Computed values

According to RPBE, the (112̄0) facet of RuRh (P6̄m2) (5.4 Å film) has a density of electronic states g(E) within roughly 0.2 eV on either side of the Fermi level of 1.827 states/eV per atom.
At the r²SCAN level, a neutral Ru-site vacancy in 6H-perovskite Ba₃CaRu₂O₉ (30-atom cell) shows a largest local magnetic moment (spin contribution) of 1.665 μ_B.
At the LDA level, Ga on the Sn site (site 1 of 2) in Ni₂CuSn (Amm2) (1 in 8) shows a density of electronic states g(E) within roughly 0.4 eV on either side of the Fermi level of 0.613 states/eV per atom.
According to rev-vdW-DF2, TaMo₃S₄Se₄ (P3m1) has a density of electronic states g(E) within roughly 0.4 eV on either side of the Fermi level of 0.213 states/eV per atom.
At the LDA level, the (110) facet of Li₂PdIn (F4̄3m) (8.9 Å film) shows a surface energy γ of 1.2 J m⁻².
According to vdW-DF, CdGa₂ (P3̄m1) (remark: doubtful) has a density of electronic states g(E) within roughly 0.4 eV on either side of the Fermi level of 0.347 states/eV per atom.
According to PBEsol, SrBaPbF₆ (P3m1) has a calculated density of 5.783 g/cm^3, an avg. NN distance r_NN of 2.523 angstrom, a unit cell dimension a of 4.203 angstrom, a cell length c of 10.25 angstrom, an average bond length from Ba to its 8 closest atoms of 2.626 angstrom and an average bond length from Pb to its 8 closest atoms of 2.560 angstrom.
According to LDA, an atomically thin sheet of NbMoSe₄ (Pmma) (2 layers) has a vacuum work function of 5.8 eV.
At the PBEsol level, a neutral O vacancy (site 4 of 4) in MgZn2O3 (Pmm2) (24-atom cell, from the pure elements) shows a defect formation enthalpy ΔH_f of 4.9 eV.
According to HSE06@PBE, Cs₂SiCl₂F₄ (I4/mmm) has a calculated band gap of 7.0 eV.
According to PBE+D3, the (112̄0) facet of SbBN₂ (R3m) (8.6 Å film) (remark: doubtful: the cells may differ in a second way, such as a distortion that only some of them made, so their differences needn't come from the stated change) has an ionization potential of 4.5 eV.
According to PBE, a neutral Sb-site vacancy (5-fold site) in CuZr₂Sb₃ (P4̄m2) (24-atom cell, from the pure elements) (remark: doubtful: it includes the strain energy of another functional's geometry) has a defect formation enthalpy ΔH_f of 2.5 eV.